Simulation summary

crystal  symmetry  functional  total magnetic moment per atom [Bohr magnetons per atom]
CuMnSn2Se5  Cmc21  r2SCAN meta-GGA  0.34
CrS₃Sc  R3̄  r2SCAN meta-GGA  0.60
Pd₅Ti₆Zn  Cmmm  r2SCAN meta-GGA  0.00
Br₁₄FeZr₆  Cmce  r2SCAN+rVV10  0.00
Co₃Ga₉Y₂  Cmcm  r2SCAN meta-GGA  0.00
ScNb4Mn5  P4/mmm  r2SCAN meta-GGA  0.52
FeKMo₂O₈  P3̄m1  r2SCAN+U  0.00
Ba₂CuIO₆  I4/mmm  r2SCAN meta-GGA  0.01